Computed values

| Crystal | Symmetry | Case | Functional | Remark | Result |
|---|---|---|---|---|---|
| SnGe7Te8 | R3m | interstitial Sn | the study of a defect in DD-RSH-CAM (with r2SCAN+rVV10's lattice and size correction) | - | donor level below the CBM (DD-RSH-CAM) 0.39 eV; defect acceptor level above the VBM (DD-RSH-CAM) 0.18 eV; deepest defect level from the nearest band edge (DD-RSH-CAM) 0.18 eV |
| I2 S2 V1 | P-1, no. 2 | - | r2SCAN+D4 | - | layer exfoliation energy 11.1 meV Å⁻² |
| Co1 Fe1 Sb2 Ti2 | R3m, no. 160 | (01-12) surface | r2SCAN | - | surface formation energy 1.72 J/m^2 |
| Co2 Tc5 | R-3m, no. 166 | - | r2SCAN | - | compression modulus 253 GPa |
| C2 F3 Li1 N4 Pr2 | C2/c, no. 15 | (11-2) surface | r2SCAN | 4f levels left out | IP 5.70 eV |
| Ca2Al2O5 | Ima2 | neutral O vacancy, O-rich | r2SCAN+rVV10 | - | energy of formation 6.42 eV |
| orthorhombic Cd2SnO4 | - | - | r2SCAN | - | theoretical band gap E_g 1.13 eV |
| In2 P4 Sn1 Zn1 | I-4, no. 82 | - | r2SCAN | - | average surface energy γ_avg of the Wulff particle 0.81 J/m^2; fraction of the Wulff shape covered by the predominant {hkl} family 49 %; equilibrium morphology flatness 1.01; elongation ratio of the Wulff shape 1; Wadell sphericity of the Wulff polyhedron 0.95; 5 nm particle formation energy -0.166 eV atom⁻¹ |